{"formula": "CdZnCl₄", "sg": "I4̄, tetragonal", "xc": "PET-MAD-S 1.6 (machine-learned potential)", "remark": "without LO-TO splitting", "maximum zone-center phonon frequency (no LO-TO splitting) [1/cm]": 290}
{"formula": "GaBN2", "sg": "P3m1", "xc": "PET-OMat-S (machine-learned potential)", "remark": "without LO-TO splitting", "maximum zone-center phonon frequency (no LO-TO splitting) [1/cm]": 1033}